Relaxed structures from a DFT study of S on Ru's site at the coherent twin boundary on (10-12) in Ru (P63/mmc)

They can include metastable forms and reference structures, such as a clean host or a free molecule. Learned potentials proposed many of the starting structures, and made any amorphous part.

A guest at one site (Ru263S), relaxed in r2SCAN:
264
Lattice="8.1128 -6.3332 0 8.1128 6.3332 0 0 0 34.8499" pbc="T T T"
Ru 2.705 -0.396 0.467
Ru 5.409 -0.397 0.471
Ru 8.114 -0.396 0.472
Ru 10.816 -0.396 0.472
Ru 13.521 -0.397 0.471
Ru 8.112 5.937 0.467
Ru 5.408 -4.144 0.993
Ru 8.114 -4.145 0.989
Ru 10.816 -4.145 0.989
Ru 5.409 2.189 0.993
Ru 8.113 2.185 0.988
Ru 10.817 2.185 0.988
Ru 4.054 -2.138 2.024
Ru 6.764 -2.137 2.029
Ru 9.465 -2.134 2.038
Ru 12.165 -2.137 2.029
Ru 6.763 4.195 2.024
Ru 9.465 4.193 2.026
Ru 1.352 0.458 2.57
Ru 4.055 0.456 2.564
Ru 6.762 0.456 2.571
Ru 9.465 0.456 2.575
Ru 12.168 0.456 2.571
Ru 14.875 0.456 2.564
Ru 5.406 -3.86 3.63
Ru 8.115 -3.856 3.627
Ru 10.815 -3.856 3.627
Ru 5.411 2.473 3.63
Ru 8.112 2.47 3.624
Ru 10.818 2.47 3.624
Ru 2.706 -1.273 4.118
Ru 5.407 -1.27 4.112
Ru 8.115 -1.274 4.141
Ru 10.815 -1.274 4.141
Ru 13.523 -1.27 4.112
Ru 8.111 5.06 4.118
Ru 1.352 0.721 5.192
Ru 4.055 0.723 5.189
Ru 6.762 0.713 5.204
Ru 9.465 0.726 5.215
Ru 12.168 0.713 5.204
Ru 14.875 0.723 5.189
Ru 6.776 -3.021 5.729
Ru 9.465 -3.023 5.741
Ru 12.154 -3.021 5.729
Ru 9.465 3.304 5.729
Ru 4.034 -3.054 5.751
Ru 6.784 3.279 5.751
Ru 5.393 -1.054 6.674
Ru 13.537 -1.054 6.674
Ru 2.702 -1.034 6.697
Ru 8.115 5.3 6.697
Ru 8.122 -1.002 6.767
Ru 10.808 -1.002 6.767
Ru 8.11 -4.656 7.323
Ru 2.707 1.677 7.323
Ru 5.392 1.714 7.332
Ru 8.113 1.677 7.328
Ru 10.817 1.677 7.328
Ru 13.538 1.714 7.332
Ru 9.465 -2.789 8.64
Ru 4.057 -2.749 8.64
Ru 6.76 -2.739 8.64
Ru 12.17 -2.739 8.64
S 9.465 -0.389 8.64
Ru 1.352 -0.162 8.64
Ru 4.075 -0.159 8.64
Ru 14.855 -0.159 8.64
Ru 6.632 -0.144 8.64
Ru 12.298 -0.144 8.64
Ru 6.76 3.584 8.64
Ru 9.465 3.581 8.64
Ru 5.392 1.714 9.947
Ru 13.538 1.714 9.947
Ru 8.11 -4.656 9.956
Ru 2.707 1.677 9.956
Ru 8.113 1.677 9.951
Ru 10.817 1.677 9.951
Ru 8.122 -1.002 10.512
Ru 10.808 -1.002 10.512
Ru 5.393 -1.054 10.606
Ru 13.537 -1.054 10.606
Ru 2.702 -1.034 10.582
Ru 8.115 5.3 10.582
Ru 4.034 -3.054 11.529
Ru 9.465 -3.023 11.538
Ru 6.784 3.279 11.529
Ru 6.776 -3.021 11.55
Ru 12.154 -3.021 11.55
Ru 9.465 3.304 11.551
Ru 1.352 0.721 12.087
Ru 4.055 0.723 12.091
Ru 6.762 0.713 12.075
Ru 9.465 0.726 12.064
Ru 12.168 0.713 12.075
Ru 14.875 0.723 12.091
Ru 8.115 -1.274 13.138
Ru 10.815 -1.274 13.138
Ru 2.706 -1.273 13.161
Ru 5.407 -1.27 13.167
Ru 13.523 -1.27 13.167
Ru 8.111 5.06 13.161
Ru 5.406 -3.86 13.649
Ru 5.411 2.473 13.649
Ru 8.115 -3.856 13.652
Ru 10.815 -3.856 13.652
Ru 8.112 2.47 13.655
Ru 10.818 2.47 13.655
Ru 1.352 0.458 14.71
Ru 4.055 0.456 14.715
Ru 6.762 0.456 14.708
Ru 9.465 0.456 14.704
Ru 12.168 0.456 14.708
Ru 14.875 0.456 14.715
Ru 9.465 -2.134 15.241
Ru 4.054 -2.138 15.255
Ru 6.764 -2.137 15.251
Ru 12.165 -2.137 15.251
Ru 6.763 4.195 15.255
Ru 9.465 4.193 15.253
Ru 5.408 -4.144 16.286
Ru 8.114 -4.145 16.291
Ru 10.816 -4.145 16.291
Ru 5.409 2.189 16.286
Ru 8.113 2.185 16.291
Ru 10.817 2.185 16.291
Ru 2.705 -0.396 16.812
Ru 5.409 -0.397 16.809
Ru 8.114 -0.396 16.807
Ru 10.816 -0.396 16.807
Ru 13.521 -0.397 16.809
Ru 8.112 5.937 16.812
Ru 4.057 -2.418 17.879
Ru 6.761 -2.415 17.875
Ru 9.465 -2.417 17.873
Ru 12.169 -2.415 17.875
Ru 6.761 3.916 17.879
Ru 9.465 3.917 17.879
Ru 6.761 -5 18.396
Ru 9.465 -5.002 18.398
Ru 4.056 1.333 18.396
Ru 6.761 1.333 18.396
Ru 9.465 1.334 18.398
Ru 12.169 1.333 18.396
Ru 2.704 -0.676 19.437
Ru 5.409 -0.676 19.435
Ru 8.113 -0.675 19.434
Ru 10.817 -0.675 19.434
Ru 13.521 -0.676 19.435
Ru 8.113 5.657 19.437
Ru 5.409 -3.269 19.977
Ru 8.113 -3.268 19.975
Ru 10.817 -3.268 19.975
Ru 5.409 3.064 19.977
Ru 8.113 3.065 19.976
Ru 10.817 3.065 19.976
Ru 1.352 1.045 21.036
Ru 4.057 1.047 21.034
Ru 6.761 1.046 21.035
Ru 9.465 1.046 21.036
Ru 12.169 1.046 21.035
Ru 14.873 1.047 21.034
Ru 4.057 -1.543 21.53
Ru 6.761 -1.543 21.529
Ru 9.465 -1.543 21.529
Ru 12.169 -1.543 21.529
Ru 6.761 4.791 21.53
Ru 9.465 4.79 21.53
Ru 5.409 -3.532 22.61
Ru 8.113 -3.532 22.609
Ru 10.817 -3.532 22.609
Ru 5.408 2.801 22.61
Ru 8.113 2.801 22.609
Ru 10.817 2.801 22.609
Ru 8.113 -6.114 23.141
Ru 2.704 0.22 23.141
Ru 5.408 0.22 23.141
Ru 8.113 0.219 23.142
Ru 10.817 0.219 23.142
Ru 13.522 0.22 23.141
Ru 4.057 -1.779 24.111
Ru 6.76 -1.779 24.111
Ru 9.465 -1.779 24.11
Ru 12.17 -1.779 24.111
Ru 6.76 4.554 24.111
Ru 9.465 4.553 24.112
Ru 6.761 -4.507 24.754
Ru 9.465 -4.507 24.754
Ru 4.056 1.826 24.754
Ru 6.761 1.825 24.755
Ru 9.465 1.826 24.754
Ru 12.169 1.825 24.755
Ru 5.407 -2.654 26.065
Ru 8.114 -2.653 26.065
Ru 10.816 -2.653 26.065
Ru 2.704 -0.064 26.065
Ru 5.408 -0.064 26.065
Ru 8.113 -0.063 26.065
Ru 10.817 -0.063 26.065
Ru 13.522 -0.064 26.065
Ru 5.41 3.68 26.065
Ru 8.112 3.679 26.065
Ru 10.818 3.679 26.065
Ru 8.113 6.269 26.065
Ru 6.761 -4.507 27.375
Ru 9.465 -4.507 27.375
Ru 4.056 1.826 27.375
Ru 6.761 1.825 27.375
Ru 9.465 1.826 27.375
Ru 12.169 1.825 27.375
Ru 4.057 -1.779 28.018
Ru 6.76 -1.779 28.018
Ru 9.465 -1.779 28.019
Ru 12.17 -1.779 28.018
Ru 6.76 4.554 28.018
Ru 9.465 4.553 28.017
Ru 8.113 -6.114 28.988
Ru 2.704 0.22 28.988
Ru 5.408 0.22 28.988
Ru 8.113 0.219 28.987
Ru 10.817 0.219 28.987
Ru 13.522 0.22 28.988
Ru 5.409 -3.532 29.519
Ru 8.113 -3.532 29.52
Ru 10.817 -3.532 29.52
Ru 5.408 2.801 29.519
Ru 8.113 2.801 29.52
Ru 10.817 2.801 29.52
Ru 4.057 -1.543 30.599
Ru 6.761 -1.543 30.6
Ru 9.465 -1.543 30.6
Ru 12.169 -1.543 30.6
Ru 6.761 4.791 30.599
Ru 9.465 4.79 30.599
Ru 1.352 1.045 31.094
Ru 4.057 1.047 31.095
Ru 6.761 1.046 31.095
Ru 9.465 1.046 31.093
Ru 12.169 1.046 31.095
Ru 14.873 1.047 31.095
Ru 5.409 -3.269 32.152
Ru 8.113 -3.268 32.154
Ru 10.817 -3.268 32.154
Ru 5.409 3.064 32.152
Ru 8.113 3.065 32.153
Ru 10.817 3.065 32.153
Ru 2.704 -0.676 32.692
Ru 5.409 -0.676 32.694
Ru 8.113 -0.675 32.695
Ru 10.817 -0.675 32.695
Ru 13.521 -0.676 32.694
Ru 8.113 5.657 32.692
Ru 6.761 -5 33.733
Ru 9.465 -5.002 33.731
Ru 4.056 1.333 33.733
Ru 6.761 1.333 33.733
Ru 9.465 1.334 33.731
Ru 12.169 1.333 33.733
Ru 4.057 -2.418 34.25
Ru 6.761 -2.415 34.254
Ru 9.465 -2.417 34.256
Ru 12.169 -2.415 34.254
Ru 6.761 3.916 34.25
Ru 9.465 3.917 34.25

A guest at one site (Ru263S), relaxed in r2SCAN:
264
Lattice="8.1128 -6.3332 0 8.1128 6.3332 0 0 0 34.8499" pbc="T T T"
Ru 2.705 -0.403 0.447
Ru 8.113 5.931 0.447
Ru 5.408 -0.397 0.452
Ru 8.111 -0.396 0.453
Ru 10.818 -0.396 0.453
Ru 13.522 -0.397 0.452
Ru 5.409 -4.146 0.972
Ru 8.112 -4.149 0.964
Ru 10.818 -4.149 0.964
Ru 5.408 2.188 0.972
Ru 8.113 2.185 0.968
Ru 10.817 2.185 0.968
Ru 4.057 -2.14 2.008
Ru 6.76 -2.136 2.006
Ru 9.465 -2.141 2.005
Ru 12.17 -2.136 2.006
Ru 6.76 4.193 2.008
Ru 9.465 4.198 2.011
Ru 1.352 0.456 2.544
Ru 4.058 0.458 2.555
Ru 6.758 0.457 2.551
Ru 9.465 0.459 2.551
Ru 12.172 0.457 2.551
Ru 14.872 0.458 2.555
Ru 5.409 -3.862 3.605
Ru 8.112 -3.862 3.592
Ru 10.818 -3.862 3.592
Ru 5.408 2.472 3.605
Ru 8.112 2.473 3.604
Ru 10.818 2.473 3.604
Ru 2.706 -1.275 4.097
Ru 5.411 -1.273 4.1
Ru 8.11 -1.268 4.086
Ru 10.82 -1.268 4.086
Ru 13.519 -1.273 4.1
Ru 8.111 5.058 4.097
Ru 1.352 0.722 5.169
Ru 4.059 0.719 5.181
Ru 6.766 0.72 5.186
Ru 9.465 0.726 5.182
Ru 12.164 0.72 5.186
Ru 14.871 0.719 5.181
Ru 4.065 -3.031 5.709
Ru 6.775 -3.037 5.715
Ru 9.465 -3.039 5.669
Ru 12.155 -3.037 5.715
Ru 6.752 3.302 5.709
Ru 9.465 3.31 5.723
Ru 8.091 -1.002 6.65
Ru 10.839 -1.002 6.65
Ru 2.703 -1.039 6.685
Ru 5.41 -1.037 6.683
Ru 13.52 -1.037 6.683
Ru 8.114 5.294 6.685
Ru 8.112 -4.727 7.246
Ru 2.705 1.607 7.246
Ru 5.391 1.7 7.329
Ru 8.107 1.715 7.327
Ru 10.823 1.715 7.327
Ru 13.539 1.7 7.329
Ru 6.863 -2.773 8.64
Ru 12.067 -2.773 8.64
Ru 4.113 -2.746 8.64
S 9.465 -2.363 8.64
Ru 1.352 -0.162 8.64
Ru 4.07 -0.169 8.64
Ru 14.86 -0.169 8.64
Ru 6.769 -0.15 8.64
Ru 9.465 -0.109 8.64
Ru 12.161 -0.15 8.64
Ru 6.704 3.587 8.64
Ru 9.465 3.593 8.64
Ru 8.112 -4.727 10.033
Ru 2.705 1.607 10.033
Ru 5.391 1.7 9.95
Ru 8.107 1.715 9.952
Ru 10.823 1.715 9.952
Ru 13.539 1.7 9.95
Ru 2.703 -1.039 10.595
Ru 5.41 -1.037 10.597
Ru 8.091 -1.002 10.63
Ru 10.839 -1.002 10.63
Ru 13.52 -1.037 10.597
Ru 8.114 5.294 10.595
Ru 4.065 -3.031 11.57
Ru 6.775 -3.037 11.564
Ru 9.465 -3.039 11.611
Ru 12.155 -3.037 11.564
Ru 6.752 3.302 11.57
Ru 9.465 3.31 11.556
Ru 1.352 0.722 12.11
Ru 4.059 0.719 12.098
Ru 6.766 0.72 12.093
Ru 9.465 0.726 12.097
Ru 12.164 0.72 12.093
Ru 14.871 0.719 12.098
Ru 2.706 -1.275 13.182
Ru 5.411 -1.273 13.179
Ru 8.11 -1.268 13.194
Ru 10.82 -1.268 13.194
Ru 13.519 -1.273 13.179
Ru 8.111 5.058 13.182
Ru 5.409 -3.862 13.674
Ru 8.112 -3.862 13.688
Ru 10.818 -3.862 13.688
Ru 5.408 2.472 13.674
Ru 8.112 2.473 13.675
Ru 10.818 2.473 13.675
Ru 1.352 0.456 14.735
Ru 4.058 0.458 14.724
Ru 6.758 0.457 14.729
Ru 9.465 0.459 14.728
Ru 12.172 0.457 14.729
Ru 14.872 0.458 14.724
Ru 4.057 -2.14 15.271
Ru 6.76 -2.136 15.273
Ru 9.465 -2.141 15.274
Ru 12.17 -2.136 15.273
Ru 6.76 4.193 15.271
Ru 9.465 4.198 15.268
Ru 5.409 -4.146 16.307
Ru 8.112 -4.149 16.315
Ru 10.818 -4.149 16.315
Ru 5.408 2.188 16.307
Ru 8.113 2.185 16.312
Ru 10.817 2.185 16.312
Ru 2.705 -0.403 16.833
Ru 5.408 -0.397 16.827
Ru 8.111 -0.396 16.826
Ru 10.818 -0.396 16.826
Ru 13.522 -0.397 16.827
Ru 8.113 5.931 16.833
Ru 4.057 -2.415 17.891
Ru 6.76 -2.417 17.895
Ru 9.465 -2.416 17.894
Ru 12.17 -2.417 17.895
Ru 6.76 3.918 17.891
Ru 9.465 3.917 17.892
Ru 6.76 -5.001 18.412
Ru 9.465 -5.003 18.414
Ru 4.057 1.332 18.412
Ru 6.761 1.333 18.411
Ru 9.465 1.336 18.407
Ru 12.169 1.333 18.411
Ru 5.408 -0.677 19.45
Ru 13.521 -0.677 19.45
Ru 2.705 -0.677 19.451
Ru 8.113 -0.677 19.45
Ru 10.817 -0.677 19.45
Ru 8.112 5.656 19.451
Ru 5.409 -3.271 19.99
Ru 8.113 -3.271 19.99
Ru 10.817 -3.271 19.99
Ru 5.408 3.062 19.99
Ru 8.113 3.063 19.989
Ru 10.817 3.063 19.989
Ru 1.352 1.046 21.045
Ru 4.057 1.045 21.047
Ru 6.761 1.046 21.045
Ru 9.465 1.045 21.045
Ru 12.169 1.046 21.045
Ru 14.873 1.045 21.047
Ru 4.057 -1.544 21.539
Ru 6.761 -1.544 21.54
Ru 9.465 -1.544 21.54
Ru 12.169 -1.544 21.54
Ru 6.76 4.789 21.539
Ru 9.465 4.789 21.54
Ru 5.408 -3.534 22.618
Ru 8.113 -3.534 22.618
Ru 10.817 -3.534 22.618
Ru 5.409 2.799 22.618
Ru 8.112 2.799 22.617
Ru 10.818 2.799 22.617
Ru 8.113 -6.116 23.15
Ru 2.704 0.217 23.15
Ru 5.409 0.218 23.149
Ru 8.113 0.217 23.149
Ru 10.817 0.217 23.149
Ru 13.521 0.218 23.149
Ru 4.056 -1.779 24.116
Ru 6.761 -1.778 24.116
Ru 9.465 -1.779 24.117
Ru 12.169 -1.778 24.116
Ru 6.761 4.554 24.116
Ru 9.465 4.554 24.116
Ru 6.761 -4.51 24.757
Ru 9.465 -4.508 24.755
Ru 4.056 1.823 24.757
Ru 6.761 1.825 24.756
Ru 9.465 1.824 24.756
Ru 12.169 1.825 24.756
Ru 5.41 -2.657 26.065
Ru 8.112 -2.658 26.065
Ru 10.818 -2.658 26.065
Ru 2.704 -0.068 26.065
Ru 5.409 -0.068 26.065
Ru 8.113 -0.069 26.065
Ru 10.817 -0.069 26.065
Ru 13.521 -0.068 26.065
Ru 5.407 3.676 26.065
Ru 8.114 3.676 26.065
Ru 10.816 3.676 26.065
Ru 8.113 6.265 26.065
Ru 6.761 -4.51 27.373
Ru 9.465 -4.508 27.374
Ru 4.056 1.823 27.373
Ru 6.761 1.825 27.374
Ru 9.465 1.824 27.373
Ru 12.169 1.825 27.374
Ru 4.056 -1.779 28.013
Ru 6.761 -1.778 28.013
Ru 9.465 -1.779 28.012
Ru 12.169 -1.778 28.013
Ru 6.761 4.554 28.013
Ru 9.465 4.554 28.013
Ru 8.113 -6.116 28.98
Ru 2.704 0.217 28.98
Ru 5.409 0.218 28.98
Ru 8.113 0.217 28.98
Ru 10.817 0.217 28.98
Ru 13.521 0.218 28.98
Ru 5.408 -3.534 29.511
Ru 8.113 -3.534 29.511
Ru 10.817 -3.534 29.511
Ru 5.409 2.799 29.511
Ru 8.112 2.799 29.512
Ru 10.818 2.799 29.512
Ru 4.057 -1.544 30.59
Ru 6.761 -1.544 30.589
Ru 9.465 -1.544 30.589
Ru 12.169 -1.544 30.589
Ru 6.76 4.789 30.59
Ru 9.465 4.789 30.589
Ru 1.352 1.046 31.084
Ru 4.057 1.045 31.083
Ru 6.761 1.046 31.085
Ru 9.465 1.045 31.084
Ru 12.169 1.046 31.085
Ru 14.873 1.045 31.083
Ru 5.409 -3.271 32.139
Ru 8.113 -3.271 32.139
Ru 10.817 -3.271 32.139
Ru 5.408 3.062 32.139
Ru 8.113 3.063 32.141
Ru 10.817 3.063 32.141
Ru 2.705 -0.677 32.678
Ru 5.408 -0.677 32.679
Ru 8.113 -0.677 32.679
Ru 10.817 -0.677 32.679
Ru 13.521 -0.677 32.679
Ru 8.112 5.656 32.678
Ru 6.76 -5.001 33.717
Ru 9.465 -5.003 33.715
Ru 4.057 1.332 33.717
Ru 6.761 1.333 33.718
Ru 9.465 1.336 33.722
Ru 12.169 1.333 33.718
Ru 4.057 -2.415 34.238
Ru 6.76 -2.417 34.234
Ru 9.465 -2.416 34.236
Ru 12.17 -2.417 34.234
Ru 6.76 3.918 34.238
Ru 9.465 3.917 34.237
